Simulation summary

r2SCAN meta-GGA gives Cu1 Mg3 Ni2 in Cmmm a Re(ε) at 633 nm of -5.4 and an imaginary part of the dielectric function at 633 nm of 15.
r2SCAN meta-GGA gives Ag1 Sc4 Zn3 in P4/mmm a Re(ε) at 633 nm of -0.90 and an imaginary part of the dielectric function at 633 nm of 14.
r2SCAN meta-GGA gives MgSc6S8 in Fm-3m a Re(ε) at 633 nm of -0.64 and an imaginary part of the dielectric function at 633 nm of 1.3.
r2SCAN meta-GGA predicts that Cu1 Ga1 Mg1 in P-62m has a Re(ε) at 633 nm of -7.7 and an imaginary part of the dielectric function at 633 nm of 19.
r2SCAN meta-GGA gives Ce1 Os2 Si2 in I4/mmm a Re(ε) at 633 nm of 2.0 and an imaginary part of the dielectric function at 633 nm of 15.
r²SCAN+rVV10 gives Bi1 Ca2 S1 in R-3m a Re(ε) at 633 nm of 0.84 and an imaginary part of the dielectric function at 633 nm of 2.6.
r2SCAN meta-GGA gives Hf3 Sc1 Zr3 in P63/m a Re(ε) at 633 nm of 2.2 and an imaginary part of the dielectric function at 633 nm of 27.
r2SCAN meta-GGA gives Eu1 Hg3 in P63/mmc a Re(ε) at 633 nm of -4.9 and an imaginary part of the dielectric function at 633 nm of 9.0.